Simulation summary

r2SCAN+rVV10 run on monoclinic (P21/c) ZrO2 where Al occupies 12.5% of the cation sites and F occupies 6.25% of the anion sites, σ = 0, single SQS configuration, Zr28Al4O60F4 finished: monoclinic angle = 97.6 degrees, volume per cation site = 34.58 Å³
r2SCAN+rVV10 run on La-substituted HfO2 in the monoclinic P21/c structure (6.25% of cation sites, filled layer by layer in adjacent planes normal to the polar phase's c axis) with charge-balancing vacancies on 1.56% of the O sublattice, Hf30La2O63 supercell, zero stress finished: monoclinic angle = 99.4 degrees, volume per cation site = 34.87 Å³
r2SCAN+rVV10 run on monoclinic (P21/c) HfO2 with uncompensated vacancies on 1.56% of the O sites, clamped to the polar phase's (001) plane at 0% biaxial strain, in its own lowest orientation, Hf32O63 cell finished: monoclinic angle = 98.7 degrees, volume per cation site = 33.93 Å³, mean in-plane stress (positive if tensile) = -0.7 GPa
r2SCAN+rVV10 run on monoclinic (P21/c) HfO2 where La occupies 6.25% of the cation sites and F occupies 3.12% of the anion sites, σ = 0, single SQS configuration, Hf30La2O62F2 finished: monoclinic angle = 98.9 degrees, volume per cation site = 35.17 Å³
r2SCAN+rVV10 run on monoclinic (P21/c) Hf0.5Zr0.5O2 with Sc on 6.25% of the cation sites and compensating vacancies on 1.56% of the O sites, clamped to the polar phase's (001) plane at +1% biaxial strain, in its own lowest orientation, one quasi-random Hf15Zr15Sc2O63 cell finished: monoclinic angle = 99.0 degrees, volume per cation site = 34.80 Å³, mean in-plane stress (positive if tensile) = 3.3 GPa
r2SCAN+rVV10 run on monoclinic (P21/c) ZrO2 with Mg on 3.12% of the cation sites and compensating vacancies on 1.56% of the O sites, clamped to the polar phase's (001) plane at -3% biaxial strain, in its own lowest orientation, one quasi-random Zr31MgO63 cell finished: monoclinic angle = 97.6 degrees, volume per cation site = 33.65 Å³, mean in-plane stress (positive if tensile) = -14.0 GPa
r2SCAN+rVV10 run on ZrO2 with the monoclinic P21/c structure and dual cation substitution by Ga (12.5%) and Ta (12.5%), σ = 0, single SQS configuration, Zr24Ga4Ta4O64 finished: monoclinic angle = 98.4 degrees, volume per cation site = 34.21 Å³
r2SCAN+rVV10 run on monoclinic (P21/c) ZrO2 with Cr on 12.5% of the cation sites and compensating vacancies on 3.12% of the O sites, stress-free, one quasi-random Zr28Cr4O62 cell finished: monoclinic angle = 98.5 degrees, volume per cation site = 34.19 Å³, net spin moment of the cell (from a start with parallel spins) = 12 μB
r2SCAN+rVV10 run on vacancy-compensated Yb-doped HfO2 (monoclinic, P21/c) with 6.25% Yb on cation sites and 1.56% vacancies on O sites, σ = 0, single SQS configuration, Hf30Yb2O63 finished: monoclinic angle = 99.2 degrees, volume per cation site = 34.53 Å³
r2SCAN+rVV10 run on monoclinic P21/c HfO2 with 6.25% Al substitution on the cation sublattice and, on the O sublattice, 1.56% charge-compensating plus 3.12% uncompensated vacancies, σ = 0, single SQS configuration, Hf30Al2O61 finished: monoclinic angle = 99.3 degrees, volume per cation site = 33.85 Å³
r2SCAN+rVV10 run on monoclinic P21/c Hf0.5Zr0.5O2 with 6.25% La substitution on the cation sublattice and, on the O sublattice, 1.56% charge-compensating plus 1.56% uncompensated vacancies, σ = 0, single SQS configuration, Hf15Zr15La2O62 finished: monoclinic angle = 98.4 degrees, volume per cation site = 35.04 Å³
r2SCAN+rVV10 run on ZrO2 with the monoclinic P21/c structure and dual cation substitution by Sr (3.12%) and W (3.12%), σ = 0, single SQS configuration, Zr30SrWO64 finished: monoclinic angle = 98.9 degrees, volume per cation site = 35.13 Å³
r2SCAN+rVV10 run on P21/c ZrO2 with 18.8% of the cations replaced by Ge, σ = 0, single SQS configuration, Zr26Ge6O64 (remark: the monoclinic phase is strongly distorted) finished: monoclinic angle = 97.4 degrees, volume per cation site = 34.25 Å³
r2SCAN+rVV10 run on P21/c monoclinic Hf0.5Zr0.5O2 with 12.5% La and 6.25% Ce cation-site substitution and 3.12% compensating O-site vacancies, σ = 0, single SQS configuration, Hf13Zr13La4Ce2O62 finished: monoclinic angle = 97.6 degrees, volume per cation site = 36.46 Å³
r2SCAN+rVV10 run on vacancy-compensated Y-doped HfO2 (monoclinic, P21/c) with 6.25% Y on cation sites and 1.56% vacancies on O sites, epitaxial constraint: polar phase (001), biaxial strain -2%, orientation of lowest energy for this phase, 1 SQS, Hf30Y2O63 finished: monoclinic angle = 97.9 degrees, volume per cation site = 33.57 Å³, mean in-plane stress (positive if tensile) = -9.9 GPa
r2SCAN+rVV10 run on P21/c ZrO2 with 6.25% of the cations replaced by C, σ = 0, single SQS configuration, Zr30C2O64 finished: monoclinic angle = 99.3 degrees, volume per cation site = 35.17 Å³
r2SCAN+rVV10 run on vacancy-compensated Mn-doped HfO2 (monoclinic, P21/c) with 3.12% Mn on cation sites and 1.56% vacancies on O sites, σ = 0, single SQS configuration, Hf31MnO63 finished: monoclinic angle = 99.4 degrees, volume per cation site = 34.27 Å³, net spin moment of the cell (from a start with parallel spins) = 5 μB
r2SCAN+rVV10 run on HfO2 with the monoclinic P21/c crystal structure, polar-phase (101) in-plane lattice, ε_∥ = +3%, this phase in its lowest-energy epitaxial orientation finished: monoclinic angle = 95.6 degrees, volume per cation site = 32.82 Å³, mean in-plane stress (positive if tensile) = -8.4 GPa
r2SCAN+rVV10 run on vacancy-compensated Sm-doped HfO2 (monoclinic, P21/c) with 12.5% Sm on cation sites and 3.12% vacancies on O sites, σ = 0, single SQS configuration, Hf28Sm4O62 finished: monoclinic angle = 98.7 degrees, volume per cation site = 35.26 Å³
r2SCAN+rVV10 run on P21/c monoclinic HfO2 with 12.5% Al and 6.25% Si cation-site substitution and 3.12% compensating O-site vacancies, σ = 0, single SQS configuration, Hf26Al4Si2O62 finished: monoclinic angle = 99.1 degrees, volume per cation site = 33.46 Å³
r2SCAN+rVV10 run on vacancy-compensated B-doped HfO2 (monoclinic, P21/c) with 12.5% B on cation sites and 3.12% vacancies on O sites, σ = 0, single SQS configuration, Hf28B4O62 finished: monoclinic angle = 98.7 degrees, volume per cation site = 34.05 Å³
r2SCAN+rVV10 run on vacancy-compensated Ca-doped Hf0.5Zr0.5O2 (monoclinic, P21/c) with 3.12% Ca on cation sites and 1.56% vacancies on O sites, epitaxial constraint: polar phase (001), biaxial strain 0%, orientation of lowest energy for this phase, 1 SQS, Zr16Hf15CaO63 finished: monoclinic angle = 98.7 degrees, volume per cation site = 34.58 Å³, mean in-plane stress (positive if tensile) = -1.0 GPa
r2SCAN+rVV10 run on P21/c HfO2 with 12.5% of the cations replaced by C, σ = 0, single SQS configuration, Hf28C4O64 finished: monoclinic angle = 98.5 degrees, volume per cation site = 34.47 Å³
r2SCAN+rVV10 run on ZrO2 in the monoclinic P21/c phase with Ce on 6.25% of cation sites, the dopants occupying adjacent cation planes in turn, planes perpendicular to the polar-phase b axis, Zr30Ce2O64 supercell, zero stress finished: monoclinic angle = 98.9 degrees, volume per cation site = 35.45 Å³
r2SCAN+rVV10 run on monoclinic (P21/c) HfO2 with N on 3.12% of the anion sites and F on 3.12% of the anion sites, Hf32O60N2F2 supercell, zero stress finished: monoclinic angle = 99.5 degrees, volume per cation site = 34.42 Å³
r2SCAN+rVV10 run on vacancy-compensated Yb-doped ZrO2 (monoclinic, P21/c) with 6.25% Yb on cation sites and 1.56% vacancies on O sites, σ = 0, single SQS configuration, Zr30Yb2O63 finished: monoclinic angle = 99.1 degrees, volume per cation site = 35.29 Å³
r2SCAN+rVV10 run on monoclinic (P21/c) Hf0.5Zr0.5O2 with Bi on 12.5% of the cation sites and compensating vacancies on 3.12% of the O sites, stress-free, one quasi-random Hf14Zr14Bi4O62 cell finished: monoclinic angle = 98.8 degrees, volume per cation site = 36.04 Å³
r2SCAN+rVV10 run on Y-substituted ZrO2 in the monoclinic P21/c structure (12.5% of cation sites, filled layer by layer in adjacent planes normal to the polar phase's c axis) with charge-balancing vacancies on 3.12% of the O sublattice, Zr28Y4O62 supercell, zero stress finished: monoclinic angle = 98.8 degrees, volume per cation site = 35.79 Å³
r2SCAN+rVV10 run on P21/c monoclinic ZrO2 with 6.25% Al and 3.12% Ge cation-site substitution and 1.56% compensating O-site vacancies, σ = 0, single SQS configuration, Zr29Al2GeO63 finished: monoclinic angle = 98.8 degrees, volume per cation site = 34.62 Å³
r2SCAN+rVV10 run on P21/c monoclinic Hf0.5Zr0.5O2 with 6.25% Y and 6.25% Ga cation-site substitution and 3.12% compensating O-site vacancies, σ = 0, single SQS configuration, Hf14Zr14Y2Ga2O62 finished: monoclinic angle = 98.9 degrees, volume per cation site = 34.76 Å³
r2SCAN+rVV10 run on P21/c monoclinic ZrO2 with 3.12% La and 3.12% Al cation-site substitution and 1.56% compensating O-site vacancies, σ = 0, single SQS configuration, Zr30LaAlO63 finished: monoclinic angle = 98.8 degrees, volume per cation site = 35.16 Å³
r2SCAN+rVV10 run on monoclinic (P21/c) ZrO2 with Mn on 6.25% of the cation sites and compensating vacancies on 3.12% of the O sites, stress-free, one quasi-random Zr30Mn2O62 cell finished: monoclinic angle = 99.4 degrees, volume per cation site = 35.05 Å³, net spin moment of the cell (from a start with parallel spins) = 10 μB